Simulation summary

[LDA] monoclinic In6Bi3Te2Se in C2/m, no. 12: density of states within about 0.4 eV of the Fermi energy = 0.430 states/eV per atom
[r²SCAN+D3(BJ)] moncheite (platinum ditelluride) (remark: without LO-TO splitting): highest Γ-point phonon frequency = 171 cm⁻¹
[GW (G0W0 from HSE06)] half-Heusler ZrNiGe, biaxially strained by +1.5% in the (001) plane: calculated band-gap energy = 1.22 eV
[GGA-PBEsol] rhombohedral LaNiAuGa in R3m, no. 160: density of states within about 0.2 eV of the Fermi energy = 0.629 states/eV per atom, average vF = 4.457 10⁵ m/s, modulus of rigidity (Hill average) = 27.63 GPa, polycrystalline Young's modulus (Hill) = 75.52 GPa, second-order elastic constant C11 = 143.9 GPa, second-order elastic constant C12 = 79.44 GPa